Calculated properties

With PBEsol, we obtain for interstitial Fe in β-Ga2O3 in C2/m (charge +1, 3 unpaired electrons) (remark: rough, as an atom is too loosely held to be harmonic) a k_stretch(Fe–O) for the nearest O of 17.7 eV/Å², a k_stretch(Fe–O) for the 2nd closest O atom to Fe of 8.6 eV/Å², a k_stretch(Fe–O) for the 3rd nearest O of 5.3 eV/Å² and a k_stretch(Fe–Ga) for the nearest Ga of 6.3 eV/Å².